Formula  System  Theory  Remark  Result
bare GaAs(111)B-(2×2)  neutral P atom on As's site, cell cross-section 1.66 nm² parallel to the surface  RPBE//r2SCAN+rVV10  r2SCAN+rVV10 missed its lab check  segregation energy from the fifth atomic layer to an adatom's place (negative if favourable) 0.35 eV; segregation energy from the fifth atomic layer to the top atomic layer (a site that bears an adatom) (negative if favourable) 0.05 eV; segregation energy from the fifth atomic layer to the top atomic layer (a threefold site) (negative if favourable) 0.18 eV; ΔE_seg from the 5th to the 3rd atomic layer (negative favours segregation) -0.07 eV
GaN (0001) surface, 2×2, Ga adatoms, otherwise adsorbate-free  neutral Al atom on Ga's site, cell cross-section 1.05 nm² parallel to the surface  rev-vdW-DF2//r2SCAN+rVV10  r2SCAN+rVV10 missed its lab check  segregation energy from the fifth atomic layer to an adatom's place (negative if favourable) 2.26 eV; segregation energy from the fifth atomic layer to the top atomic layer (a site that bears an adatom) (negative if favourable) 0.63 eV; segregation energy from the fifth atomic layer to the top atomic layer (a threefold site) (negative if favourable) 0.37 eV; ΔE_seg from the 5th to the 3rd atomic layer (negative favours segregation) -0.09 eV
GaN (0001) surface, 2×2, Ga adatoms, otherwise adsorbate-free  neutral Sc atom on Ga's site, cell cross-section 1.05 nm² parallel to the surface  r2SCAN+rVV10  this method missed its lab check  segregation energy from the fifth atomic layer to an adatom's place (negative if favourable) 2.60 eV; segregation energy from the fifth atomic layer to the top atomic layer (a site that bears an adatom) (negative if favourable) 0.27 eV; segregation energy from the fifth atomic layer to the top atomic layer (a threefold site) (negative if favourable) -0.80 eV; ΔE_seg from the 5th to the 3rd atomic layer (negative favours segregation) -0.08 eV
InN (0001) surface, 2×2, In adatoms, otherwise adsorbate-free  neutral Mg atom on In's site, cell cross-section 1.30 nm² parallel to the surface  HSE06-D3(BJ)//r2SCAN+rVV10  r2SCAN+rVV10 missed its lab check; the polar slab has an unscreened field  segregation energy from the fifth atomic layer to an adatom's place (negative if favourable) 1.36 eV; segregation energy from the fifth atomic layer to the top atomic layer (a threefold site) (negative if favourable) -0.46 eV; ΔE_seg from the 5th to the 3rd atomic layer (negative favours segregation) -0.20 eV